DFT results

monoclinic In6Al2P5As3 (Cm) by r2SCANh → calculated VBM–CBM gap 1.58 eV
tetragonal Cs2KOBr (P4/mmm) by r²SCAN → calculated VBM–CBM gap 0.76 eV
tetragonal PdCuIn4 (I422) by GGA-PBEsol (remark: without LO-TO splitting) → top zone-centre optical mode 200 1/cm
MgAg2Cu (I4/mmm) by EAM (force field) (remark: without LO-TO splitting) → top zone-centre optical mode 317 1/cm
rhombohedral ZrInSeS (R3m) by GGA-PBEsol → D(E) averaged from about 0.2 eV below to about 0.2 eV above EF 0.449 states/eV per atom, avg. Fermi velocity vF 4.567 10⁵ m/s, isotropic shear modulus μ (Hill approximation) 23.28 GPa, modulus of elasticity (Hill average) 59.14 GPa, C11 100.2 GPa, C12 32.48 GPa
cubic BaCa3Te4 (Pm-3m) by GGA-PBEsol → calculated VBM–CBM gap 1.31 eV
monoclinic YScO4 (Cm), at 3 GPa by PET-OMAD-S (machine-learned potential) → average volume per atom 11.3 Å³/atom
HfTiGe4 (Amm2), +2.4% biaxial strain in the (001) plane, other dimensions held by GGA-PBEsol → min. optical phonon freq. at Γ (imag. as negative) 83.84 1/cm
SrBi2O6 (P-31m), at 3 GPa by HSE06+BSE → exciton binding energy (lowest direct state) 0.558 eV, EX (lowest bright state) 2.616 eV
trigonal K2SeO3 (P-3m1) by r²SCAN → average volume per atom 19.1 Å³/atom
ZrCu5 (F-43m) by MACE-MPA-0 (machine-learned potential) → formation energy -0.13 eV/atom
monoclinic NbWMoC3 (Cm) by GGA-PBEsol → incompressibility 350 GPa
trigonal Ga2AsSb (P3m1), at 8 GPa by GAM → min. optical phonon freq. at Γ (imag. as negative) 31.46 1/cm
monoclinic Cd2Zn3O5 (Cm), -1.2% uniaxial strain along [100] by r²SCAN → min. optical phonon freq. at Γ (imag. as negative) 53.18 1/cm
orthorhombic Cd2SeTe (Pmc21) by LDA (remark: doubtful: it includes the strain energy of another functional's geometry) → formation energy -0.43 eV/atom
cubic LiBa4B3N6 (Im-3m) by r²SCAN → calculated VBM–CBM gap 2.62 eV